Calculated properties

According to WC, cubic mercuric oxide in Pm-3m, cubic (on the lattice of CdO) has a density of states within about 0.2 eV of the Fermi level of 0.459 states/eV per atom and a mean Fermi velocity of 2.030 10⁵ m/s.
According to BEEF-vdW, tetragonal Sc5Rh4Pd in P4/mmm, tetragonal has a density of states within about 0.2 eV of the Fermi level of 0.480 states/eV per atom.
According to r²SCAN, tetragonal CaRuFeP2 in I-4m2, tetragonal has a density of states within about 0.2 eV of the Fermi level of 0.331 states/eV per atom, a shear modulus (Hill average) of 80.21 GPa, a Young's modulus (Hill average) of 188.8 GPa, an elastic constant C11 of 290.9 GPa, an elastic constant C12 of 99.66 GPa and an elastic constant C13 of 47.68 GPa.
At the OFR2 level, tetragonal GdPt3Ge in P4mm, tetragonal shows a density of states within about 0.2 eV of the Fermi level of 0.437 states/eV per atom, a spin polarisation near the Fermi level of -6.20 % and a largest spin moment on one atom of 6.655 μB.
According to r²SCAN, tetragonal ordered LaPd2As1.5Sb0.5 in P-4m2, tetragonal has a density of states within about 0.2 eV of the Fermi level of 0.423 states/eV per atom.
At the r²SCAN level, WMo2 in P-1 (at 5 GPa) shows a density of states within about 0.2 eV of the Fermi level of 0.508 states/eV per atom.
At the SCAN+rVV10 level, hexagonal PuAu5 in P6/mmm, hexagonal shows a density of states within about 0.2 eV of the Fermi level of 2.571 states/eV per atom, a spin polarisation near the Fermi level of 87.40 % and a largest spin moment on one atom of 5.532 μB.
At the HSE level, cubic RhNiZnGa in F-43m, cubic (+1.2% biaxial strain in the (110) plane) shows a density of states within about 0.2 eV of the Fermi level of 0.342 states/eV per atom, a mean Fermi velocity of 6.081 10⁵ m/s, an energy relative to the unstrained cell of 2.902 meV/atom and a mean in-plane stress, positive in tension of 2.853 GPa.
At the BEEF-vdW level, Mo2Co in I4/mcm (-2.25% uniaxial strain along [110]) shows a density of states within about 0.2 eV of the Fermi level of 1.139 states/eV per atom.
At the DFT-LDA level, tetragonal Mn4FeIr3 in I4/mmm, tetragonal shows a density of states within about 0.2 eV of the Fermi level of 0.876 states/eV per atom, a spin polarisation near the Fermi level of 54.20 %, a largest spin moment on one atom of 2.813 μB, a magnetocrystalline anisotropy (positive for an easy axis) of 0.299 meV/atom, a magnetocrystalline anisotropy per volume (positive for an easy axis) of 3.848 MJ/m³ and an orbital moment of the most magnetic element of 0.094 μB.
According to r²SCAN, tetragonal CrCo2PdN in P4/mmm, tetragonal has a density of states within about 0.2 eV of the Fermi level of 0.744 states/eV per atom, a spin polarisation near the Fermi level of -14.70 % and a largest spin moment on one atom of 2.779 μB.
At the GGA-PBEsol level, NbCo4Ti5 in P4/mmm shows a density of states within about 0.2 eV of the Fermi level of 1.104 states/eV per atom, a spin polarisation near the Fermi level of 3.97 % and a largest spin moment on one atom of 0.248 μB.
At the r²SCAN level, hexagonal ordered Hf0.5Zr0.5B2 in P6/mmm, hexagonal (-1% biaxial strain in the (10-10) plane) shows a density of states within about 0.2 eV of the Fermi level of 0.098 states/eV per atom, an energy relative to the unstrained cell of 3.974 meV/atom and a mean in-plane stress, positive in tension of -6.456 GPa.
According to HSE, purple gold (AuAl2) (+1% biaxial strain in the (111) plane) has a density of states within about 0.2 eV of the Fermi level of 0.260 states/eV per atom and a mean Fermi velocity of 12.67 10⁵ m/s.
At the r2SCAN+rVV10 level, Hf2CrPt in P4/mmm shows a density of states within about 0.2 eV of the Fermi level of 0.667 states/eV per atom, a mean Fermi velocity of 4.097 10⁵ m/s, a spin polarisation near the Fermi level of -51.12 % and a largest spin moment on one atom of 1.308 μB.
At the r2SCAN+rVV10 level, tetragonal Ta5WCo4 in P4/mmm, tetragonal (on the lattice of Ta5WMo4) shows a density of states within about 0.2 eV of the Fermi level of 0.494 states/eV per atom, a spin polarisation near the Fermi level of 46.18 % and a largest spin moment on one atom of 1.780 μB.